Calculated properties

According to MACE-MPA-0 (machine-learned potential), CuPtCo (space group P3m1) (remark: without LO-TO splitting) has a maximum zone-center phonon frequency (no LO-TO splitting) of 234 cm^-1.
At the GGA-PBEsol level, lithium replacing zinc (Li(Zn)) (site 2 of 5) in Zn₅HgSeTe₅ (space group P3m1) (1-in-15 replacement) (remark: doubtful) shows a cell spin magnetic moment of 0.285 μB and a maximum local spin moment of 0.033 μB.
According to MACE-MPA-0 (machine-learned potential), GaAl2As3 (space group I-4m2) has a mean atomic volume of 23.5 Å³ per atom.
According to GGA-PBE, Fe₃AlCo₄ (space group Im3̄m) has a mean atomic volume of 11.6 Å³ per atom.
According to r²SCAN, palladium replacing gold (Pd(Au)) in Al₃AuLa (space group I4mm) (1-in-5 replacement) has an energy of substitution of -0.14 eV.
According to HSE06+D3(BJ), a neutral nitrogen vacancy (V(N)) (site 4 of 4) in GeSi₂N₄ (space group P2₁/m) (28-atom supercell) has a computed largest energy gap near the Fermi level of 1.903 eV and a computed occupied-unoccupied gap of 0.000 eV.
At the PET-OMAD-S (machine-learned potential) level, ferroelectric LN(112̄0) (5.1 Å thin film) shows a surface energy σ of 0.95 J/m^2.
At the DFT-LDA level, a 2D form of r-boron nitride (thickness of 3 layers) (remark: doubtful) shows an IP of 5.84 eV.
At the GGA-PBEsol level, a (101̄1)-oriented surface of TiO₂ (titania) (space group P3₂21) (3.9 Å thin film) shows a surface energy σ of 0.54 J/m^2. Measurements on TiO2 (rutile, P42/mnm) find a mean surface energy of 2.2 J/m² (calorimetry).
At the DFT-LDA level, a neutral aluminum vacancy (V(Al)) (next to 1 Al and 3 Se) in Al₂SeS (space group P6̄m2) (32-atom supercell) (remark: doubtful: the moment doesn't fit the electron count, so bands are partly filled on this k-mesh) shows a computed largest energy gap near the Fermi level of 0.627 eV and a computed occupied-unoccupied gap of 0.000 eV.
At the r2SCAN+D3(BJ) level, In₃P₂Sb(100) (space group I4̄m2) (6.6 Å thin film) (remark: doubtful: it includes the strain energy of another functional's geometry) shows a surface energy σ of 0.72 J/m^2.
At the rev-vdW-DF2 level, a neutral Al interstitial in Zr4Al2CN (space group P-3m1) (32-atom cell, from the pure elements) (remark: doubtful: it includes the strain energy of another functional's geometry) shows a formation enthalpy of -0.25 eV.
At the GGA-PBE level, CuTe2 (space group Pa-3) shows a density of electronic states g(E) within roughly 0.4 eV on either side of the Fermi level of 0.616 states/eV per atom.
According to PET-OMat-S (machine-learned potential), tellurium replacing iodine (Te(I)) in K₃ClI₂ (space group P3̄m1) (1-in-8 replacement) has an energy of substitution of 2.26 eV.
According to r²SCAN, Zn2TeS (space group P-4m2) has a static k value of 10.0.
According to DFT-LDA, HfB₂ (hafnium diboride) (space group Cmmm) has a density of electronic states g(E) within roughly 0.4 eV on either side of the Fermi level of 0.094 states/eV per atom.